First-principles data

Formula; Symmetry; Case; Theory; Calculated energy band gap [eV]
ZrGe2SiO8; Imm2; at 4 GPa; rev-vdW-DF2; 2.26